DFT results

- silicon [Fd-3m], periodically ordered alloy containing 1 Sb_Si per 16 Si lattice sites, neutral Si15Sb cell of symmetry F-43m, in shear on (111) along [11-2], other stresses relaxed: r2SCAN strain normal to the plane (at 21% shear strain) 0.7 %, strain normal to the plane (at 24.5% shear strain) 0.6 %, strain normal to the plane (at 28% shear strain) 0.3 %, strain normal to the plane (at 31.5% shear strain) -0.1 %, strain normal to the plane (at 35% shear strain) -0.4 %, strain normal to the plane (at 38.5% shear strain) -0.8 %
- hafnium oxide [P2_1/c], baddeleyite structure, axes a < b < c, β = 100°, in biaxial tension in (100), equal strains in the plane, free along its normal: r2SCAN strain normal to the plane (at 0.8% biaxial strain) -0.6 %, strain normal to the plane (at 2% biaxial strain) -1.5 %, strain normal to the plane (at 3% biaxial strain) -2.2 %, strain normal to the plane (at 4% biaxial strain) -2.9 %, strain normal to the plane (at 4.8% biaxial strain) -3.2 %, strain normal to the plane (at 5% biaxial strain) -3.3 %